Calculated properties

bare a-Al2O3, MoOCl4 adsorbed, 1.11 nm² surface unit cell by r2SCAN+rVV10 (remark: one patch of a glass that a learned potential made; the adsorbed molecule has a nearly broken bond) -> shortest Mo–O distance between the molecule and the surface (Mo in the molecule, O in the surface) 1.92 Å, shortest Cl–Al distance between the molecule and the surface (Cl in the molecule, Al in the surface) 2.20 Å, maximum adsorption-induced Mo–Cl bond stretching in the molecule 20 %, net Bader charge of the adsorbed molecule -0.39 e
amorphous InGaZnO4 of low density (5.24 g/cm³), Ga atom (neighbours O at 1.81, 1.82, 1.87 and 1.92 Å; nearest metal Zn at 2.88 Å; 4.72 Å from the defect) at an O vacancy (charge +1; the missing O was bonded to 1 In, 1 Ga and 1 Zn; nearest metals In at 2.3 Å, Zn at 2.6 Å, Zn at 2.8 Å, Ga at 2.9 Å and In at 3.1 Å) by HSE06 on r2SCAN geometries (remark: a learned potential made the glass; it may ionize in a larger cell; this form is never the stable one in HSE06) -> s-orbital spin population in the atom's PAW sphere 0.004 electrons, p contribution to the atom's net spin in its projector augmented-wave (PAW) sphere 0.004 electrons, net spin of d character in the atom's projector augmented-wave sphere 0.001 electrons